Calculated properties

ZrTiZn4Al10 (#2); PET-OMAD-S (machine-learned potential) (remark: doubtful); arithmetic mean of the Voigt and Reuss shear moduli: 34.59 GPa; VRH-averaged elastic modulus E: 90.44 GPa; highest Gamma-point phonon wavenumber of the calculated cell: 358.5 cm⁻¹; alloy formation enthalpy from the C2/m parent compounds TiZn2Al5 and ZrZn2Al5: 5.822 meV per atom; Hill-averaged Poisson ratio: 0.307; v_L (polycrystal): 5.354 km s⁻¹